Calculated properties

[DFT (PBEsol)] hexagonal Zr7V in P-6m2: theoretical density = 6.669 g cm⁻³, average nearest-neighbor distance = 3.015 angstrom, lattice constant a = 3.171 angstrom, c lattice constant = 19.72 angstrom, mean Zr-site bond distance (CN = 12) = 3.141 angstrom
[DFT (PBEsol)] cubic Cd3HgTe4 in P-43m, at 2 GPa: lattice constant a = 6.409 angstrom, theoretical density = 6.612 g cm⁻³, average nearest-neighbor distance = 2.773 angstrom, shortest Hg–neighbor distance in the first coordination shell = 2.786 angstrom, largest Hg–ligand distance in the first coordination shell = 2.786 angstrom, relative change in volume ΔV/V0 = -4.201 %
[DFT (PBE)] PbSn2C3 in P3m1: mean atomic volume = 17.7 Å³ per atom
[GFN1-xTB (tight binding)] trigonal LiTi3S6 in P-3m1, +2% biaxial strain in the (0001) plane (remark: doubtful: it relaxed to a cell whose proportions differ from the given one's by over 8%): D(E) averaged from about 0.2 eV below to about 0.2 eV above EF = 1.197 states/eV per atom, E_strained − E_unstrained = 4.898 meV/atom, avg. in-plane stress (+ = tension) = 2.204 GPa
[DFT (r2SCAN)] hexagonal ScTlS2 in P63/mmc, +2% biaxial strain in the (10-10) plane, other dimensions held: εs = 38.8
[DFT (PBE)] rhombohedral InGaTe3 in R3c: theoretical density = 6.030 g cm⁻³, average nearest-neighbor distance = 2.801 angstrom, lattice constant a = 7.368 angstrom, c lattice constant = 19.94 angstrom, mean Te-site bond distance (CN = 4) = 2.964 angstrom
[DFT (PBE)] trigonal HfZrSnS6 in P3m1: ΔEf = -0.86 eV atom⁻¹
[PET-OMat-S (machine-learned potential)] trigonal Ti3ZrNb2N6 in P3m1: G_Hill = 129.0 GPa, E_Hill = 332.7 GPa, elastic stiffness constant C11 = 416.6 GPa, elastic stiffness constant C12 = 155.2 GPa, elastic stiffness constant C13 = 209.8 GPa, elastic stiffness constant C33 = 394.8 GPa